Computed values

When the (010) surface of Fe2Pt3 (Fdd2) (6.5 Å film) is calculated with PBEsol, the mean distance to the nearest neighbour is 2.515 Å, the distance between the film's outermost nuclei is 5.195 Å and the shortest distance between two atoms is 2.485 Å.